Simulation summary

Task: estimate the r²SCAN, against HSE06's band edges result for Se substituting for S (Se_S) in rock-salt MgS in Fm-3m.
Answer: defect's donor level, below the conduction-band bottom 3.55 eV and defect's deepest level, from the nearer band edge 0.26 eV

Task: estimate the a hydrogen-like model (on r²SCAN+rVV10's band mass) result for a Cu interstitial (Cu_i) in Ag2CdSSe3Sn in Cm (remark: a hydrogen-like estimate).
Answer: defect's donor level, below the conduction-band bottom 0.01 eV and defect's deepest level, from the nearer band edge 0.01 eV